compound	case	method	remark	result
m-ZrO2	Y_Zr-N_O associate, charge -1, spin 1/2, on the O site with 4 Zr at a mean 2.21 Å, about C1 symmetry, nucleus: O with 3 Zr at 2.13 to 2.24 Å and 1 Y at 2.29 Å, 2.81 Å from the atom with the most spin	r2SCAN on HSE06 geometries	this charge is never the stable one; in a test radical the isotropic part was over 25% off the all-electron value	isotropic hyperfine interaction with the oxygen-17 nucleus -5.93 MHz; electron–nuclear dipolar coupling constant T for ¹⁷O (A∥ = A_iso + 2T) -4.17 MHz
amorphous HfSiO4	reaction Si-O + NH3 → Si-NH2 + H-O of one molecule with one Si-O bond, at one 1.62 Å bond picked as typical, with the attacked Si bonded to 4 O, and the leaving O to 2 Si at an angle of 133° to the bond, in the product	r2SCAN+rVV10	a learned potential made the glass; other bonds change too; the search may have missed a lower form	Si–O distance (attacked atom to leaving atom) 3.32 angstrom; Si–N distance (attacked atom to the molecule's N) 1.81 angstrom; separation of the migrating hydrogen from the molecule-derived nitrogen 2.53 angstrom; distance between the leaving O and the transferred H 0.98 angstrom
isolated Mn adatom at the A step of stepped Pt(111) (square microfacet)	-	RPBE	-	energy change on moving from the terrace to the foot of the step -0.835 eV
surface reaction Ni(CH2CHCH2)2* → Ni(CH2CHCH2)(CH2CCH2)* + H* on silicon-terminated NiSi2(111) precovered with 5.2 CH2CHCH2/nm²	1.15 nm² surface supercell	r2SCAN+rVV10//rev-vdW-DF2	the same calculation in rev-vdW-DF2 missed its lab check on clean surfaces' barriers; the layer has a lower arrangement that the search missed; the surface itself rearranges; the search may have missed a lower arrangement of the layer	transition-state energy relative to the gas-phase reactant 1.75 eV